First-principles data

O-Hf2 dangling bond near the amorphous-HfO2/monolayer-WS2 heterointerface, 1.2 Å into the a-HfO2 from interface 1 / HSE06+D3(BJ) (remark: one site in one model; shallow levels aren't counted) / lowest-energy charge state throughout the monolayer WS2 gap: -1 e